Within RPBE, interstitial H at the asymmetric 52.2° grain boundary (3 -4 0)/(2 -11 10) (Σ75) in fcc Cu (site ranked 78 of 151 from the most stable by a learned potential, 1.04 solute atoms per nm²) (remark: not checked against measurements) is found to have a segregation energy E<sub>seg</sub>, referenced to the lowest-energy site in bulk Cu (negative means segregation is favorable) of 0.04 eV.